DFT results

PBEsol run on MgHg2Zn3Te6 (space group P3m1), -1.2% biaxial strain in the (10-10) plane finished: conduction-band effective mass = 0.04 m0
r²SCAN+rVV10 run on V₂MoSe₄Te₂ (space group P3m1) finished: highest spin magnetic moment among all atomic sites = 1.178 Bohr magnetons
HSE06+D3(BJ) run on VSe2 (space group P-3m1), spins alternating (10-11) planes (remark: doubtful) finished: net spin moment = 0.00 μB per atom
PBEsol run on CuCNSe (space group P63mc) finished: elastic constant C13 = 31.51 GPa, elastic constant C33 = 188.2 GPa, elastic constant C44 = 8.44 GPa, median ħω of optical transitions = 4.893 eV, polycrystalline Poisson's ratio ν (Hill average) = 0.359, longitudinal acoustic velocity (polycrystalline average) = 4.305 km/s
HSE12s run on VMoB₃ (space group Cmcm) finished: calculated energy gap = 0.00 eV
PET-OMat-S (machine-learned potential) run on Ba₆NiAg (space group P-31c) finished: shear modulus (VRH average) = 6.27 GPa, modulus of elasticity (Hill average) = 15.81 GPa, elastic constant C11 = 21.88 GPa, elastic constant C12 = 7.38 GPa, elastic constant C13 = 5.54 GPa, elastic constant C33 = 19.03 GPa
PET-OMat-S (machine-learned potential) run on Ca8Cu (space group Fm-3m) finished: cell volume per atom = 39.3 Å³ per atom
LDA run on Pb4H6Cl10Si4 (space group P-1), at 3 GPa finished: calculated energy gap = 1.59 eV
PBEsol run on LiLuCl₄ (space group I4₁/a), +2.4% biaxial strain in the (100) plane, other dimensions held (remark: doubtful) finished: direction-averaged hole mass m_h (harmonic mean) = 1.079 m0
r2SCAN run on Nb₂Mo₅W₅ (space group P2/c), -0.5% biaxial strain in the (001) plane finished: cell volume per atom = 16.0 Å³ per atom
LDA run on Hf₂MnCo₃ (space group R-3m) finished: cell volume per atom = 12.8 Å³ per atom
AM05 run on Au₆NiBi (space group P4/mmm), on the lattice of Pd6NiBi finished: average DOS within approximately ±0.2 eV of the Fermi level = 0.359 states/eV per atom